With r2SCAN + SOC, we obtain for electron carriers in CaAu2F8 in #97 a Seebeck coefficient at 300 K (doping 1e+18 per cm³) of -697 μV/K, a Seebeck coefficient at 300 K (doping 1e+19 per cm³) of -499 μV/K, a Seebeck coefficient at 300 K (doping 1e+20 per cm³) of -303 μV/K and a Seebeck coefficient at 300 K (doping 1e+21 per cm³) of -130 μV/K. With r2SCAN + SOC, we obtain for holes in NdBi2O4I in P4/mmm a highest power factor over relaxation time (300 K) of 17 ×10¹⁰ W/(m K² s), a highest power factor over relaxation time (600 K) of 33 ×10¹⁰ W/(m K² s) and a highest power factor over relaxation time (900 K) of 48 ×10¹⁰ W/(m K² s). With r2SCAN + SOC, we obtain for electron carriers in RbScS2 in #166 a Seebeck coefficient at 300 K (doping 1e+18 per cm³) of -569 μV/K, a Seebeck coefficient at 300 K (doping 1e+19 per cm³) of -372 μV/K, a Seebeck coefficient at 300 K (doping 1e+20 per cm³) of -185 μV/K and a Seebeck coefficient at 300 K (doping 1e+21 per cm³) of -57 μV/K. With HSE06 + SOC, we obtain for Cd3ZnO4 in #215 a undoped Seebeck coefficient with scattering by density of states (900 K) of -625 μV/K. With r²SCAN, we obtain for Gd(SO4)F (gadolinium fluoride sulfate) in #62 a formation energy of -2.7 eV per atom. Calculations on CuCoGeS4 in #74 (at 300 K) with r²SCAN yield a frequency below which heat is carried in 100 nm grains (50%) of 78 cm-1 and a frequency below which heat is carried in 100 nm grains (90%) of 194 cm-1. Calculations on Au3P11 in Cm with r²SCAN yield a largest Pockels coefficient of 1.51 pm/V, a largest n3r of 80.4 pm/V and a largest n3r over the permittivity along the field of 5.44 pm/V. Calculations on BiSc3(BO3)4 in #155 with r²SCAN yield a calculated least direct gap of 4.45 eV and a calculated band gap with spin-orbit coupling of 3.28 eV. With r2SCAN+U, we obtain for SrV3O7 in #62 a rms displacement at 298 K (O, a) of 0.119 Å, a rms displacement at 298 K (O, b) of 0.098 Å and a rms displacement at 298 K (O, c) of 0.107 Å. Calculations on LuWO4 in #13 with r2SCAN+U yield a rms displacement along one axis at 298 K (Lu) of 0.063 Å, a rms displacement along one axis at 298 K (W) of 0.055 Å and a rms displacement along one axis at 298 K (O) of 0.076 Å. With HSE06, we obtain for GaSiAsSe in #156 an electronic permittivity of 7.94, a refractive index of 2.82, a birefringence of 0.499, a reflectance below the gap of 0.227 and an electronic polarisability of 15.9 Å³ per formula unit. Calculations on La3CdAlS7 in P63 with r²SCAN yield a vibrational free energy (50 K) of 35 meV/atom, a vibrational free energy (100 K) of 31 meV/atom, a vibrational free energy (200 K) of 13 meV/atom, a vibrational free energy (298 K) of -15 meV/atom, a vibrational free energy (600 K) of -144 meV/atom and a vibrational free energy (1000 K) of -375 meV/atom. With r²SCAN, we obtain for GaAlN2 in P3m1 (at 600 K) a lattice thermal conductivity of 74 W/(m K), an isotopically pure lattice thermal conductivity of 76 W/(m K), a lattice thermal conductivity in 100 nm grains of 32 W/(m K), a lattice thermal diffusivity of 22 mm²/s, an isochoric heat capacity of 3.36 MJ/(m³ K) and a heat capacity weighted anharmonic linewidth percent of frequency of 0.74. With r²SCAN, we obtain for YMoB4 in #55 a rms displacement along one axis at 298 K (Y) of 0.053 Å, a rms displacement along one axis at 298 K (Mo) of 0.043 Å and a rms displacement along one axis at 298 K (B) of 0.060 Å. Calculations on YPaSe4 in #12 (at 300 K) with r2SCAN+rVV10 yield a frequency below which heat is carried (50%) of 36 cm-1 and a frequency below which heat is carried (90%) of 93 cm-1. Calculations on Fe6Ga5 in C2/m (at 300 K) with r²SCAN (remark: metallic, and in good metals electrons carry most of the heat; the lattice part leaves out scattering by electrons, so may be too high) yield a lattice thermal conductivity (a) of 2.5 W/(m K), a lattice thermal conductivity (b) of 2.1 W/(m K) and a lattice thermal conductivity (c) of 2.2 W/(m K). With r2SCAN+rVV10 and r2SCAN, we obtain for Ag3In2GaSe6 in #5 an elastic constant (C44) of 16.0 GPa, an elastic constant (C55) of 9.0 GPa, an elastic constant (C66) of 16.3 GPa, an elastic constant (C15) of 0.1 GPa, an elastic constant (C25) of 0.0 GPa and an elastic constant (C35) of -0.1 GPa. Calculations on YB in #63 with r2SCAN+rVV10 yield a highest phonon frequency of 984 cm-1, a mean phonon frequency of 336 cm-1, a Debye temperature of the mean phonon frequency of 645 K, a widest phonon gap of 115 cm-1, a zero point energy of 62.5 meV/atom and an isochoric specific heat at 298 K of 0.391 J/(g K). With HSE06 + SOC, we obtain for Sn3GeTe4 in #160 a undoped conductivity over relaxation time (300 K) of 0.025 ×10¹⁸ per Ω m s, a undoped conductivity over relaxation time (600 K) of 0.39 ×10¹⁸ per Ω m s and a undoped conductivity over relaxation time (900 K) of 1.6 ×10¹⁸ per Ω m s. With r2SCAN + SOC, we obtain for holes in Sr4SnSe5 in #79 a highest power factor over relaxation time (300 K) of 24 ×10¹⁰ W/(m K² s), a highest power factor over relaxation time (600 K) of 32 ×10¹⁰ W/(m K² s) and a highest power factor over relaxation time (900 K) of 34 ×10¹⁰ W/(m K² s). With r2SCAN and r2SCAN+rVV10, we obtain for C3H5LiO2 in P21/c a static dielectric constant of 3. Calculations on Cu2MnSnTe4 in #121 with r2SCAN+rVV10 yield a rms displacement at 298 K (Cu, c) of 0.145 Å, a rms displacement at 298 K (Cu, perpendicular to c) of 0.137 Å, a rms displacement at 298 K (Mn, c) of 0.129 Å, a rms displacement at 298 K (Mn, perpendicular to c) of 0.129 Å, a rms displacement at 298 K (Sn, c) of 0.109 Å and a rms displacement at 298 K (Sn, perpendicular to c) of 0.116 Å. With HSE06 + SOC, we obtain for electrons in KLiYF5 in P21/c a Seebeck coefficient at 300 K (doping 1e+18 per cm³) of -434 μV/K, a Seebeck coefficient at 300 K (doping 1e+19 per cm³) of -241 μV/K and a Seebeck coefficient at 300 K (doping 1e+20 per cm³) of -84 μV/K. Calculations on holes in CdSeO4·H2O in P21/c with r2SCAN + SOC yield a Seebeck coefficient at 300 K (doping 1e+18 per cm³) of 635 μV/K, a Seebeck coefficient at 300 K (doping 1e+19 per cm³) of 437 μV/K, a Seebeck coefficient at 300 K (doping 1e+20 per cm³) of 243 μV/K and a Seebeck coefficient at 300 K (doping 1e+21 per cm³) of 76 μV/K. With r²SCAN, we obtain for Na4MoO2N2 in P-1 an electronic permittivity of 3.16, an ionic permittivity of 3.66, a refractive index of 1.78, a birefringence of 0.155, a reflectance below the gap of 0.078 and an electronic polarisability of 13.4 Å³ per formula unit. Calculations on holes in TiRuSi in #62 with r2SCAN + SOC (remark: The undoped crystal's own electrons and holes change the coefficient by 10 μV/K or more up to 10²¹ per cm³ at 300 K, up to 10²¹ at 600 K and up to 10²¹ at 900 K, and the second set's often at heavier doping and lower temperature too. Those values, of which some even have their sign reversed, hang on the overlap, and on giving electrons and holes the same relaxation time. HSE06 gives these bands no gap) yield a Seebeck coefficient at 600 K (doping 1e+18 per cm³) of -30 μV/K, a Seebeck coefficient at 600 K (doping 1e+19 per cm³) of -30 μV/K, a Seebeck coefficient at 600 K (doping 1e+20 per cm³) of -26 μV/K and a Seebeck coefficient at 600 K (doping 1e+21 per cm³) of 16 μV/K. Calculations on Li2CoSiO4 (lithium cobalt silicate) in #33 with r2SCAN+U and HSE06 yield an elastic constant (C11) of 178 GPa, an elastic constant (C12) of 76.4 GPa, an elastic constant (C13) of 60.7 GPa, an elastic constant (C22) of 144 GPa, an elastic constant (C23) of 59.2 GPa and an elastic constant (C33) of 162 GPa. Calculations on YScO3 (yttrium scandate) in #74 with r²SCAN (remark: has imaginary modes) yield a most imaginary phonon frequency of -151 cm-1, a highest phonon frequency of 725 cm-1 and a highest longitudinal phonon frequency at gamma of 725 cm-1. With r²SCAN, we obtain for BaHo2PdO5 in #127 (at 600 K) a frequency below which heat is carried in 100 nm grains (50%) of 78 cm-1 and a frequency below which heat is carried in 100 nm grains (90%) of 407 cm-1. With r2SCAN+rVV10 and r2SCAN, we obtain for Zn2TeSe in #8 an elastic constant (C11) of 108 GPa, an elastic constant (C12) of 31.4 GPa, an elastic constant (C13) of 39.1 GPa, an elastic constant (C22) of 103 GPa, an elastic constant (C23) of 44.5 GPa and an elastic constant (C33) of 93.8 GPa. Calculations on ZnSn(BO3)2 in #148 with r²SCAN yield a mean phonon frequency (Zn) of 164 cm-1, a mean phonon frequency (Sn) of 208 cm-1, a mean phonon frequency (B) of 904 cm-1 and a mean phonon frequency (O) of 530 cm-1. Calculations on Hf3B4 in #71 with PBEsol + SOC yield a phonon energy below which half of the resistivity at 77 K lies of 18 meV.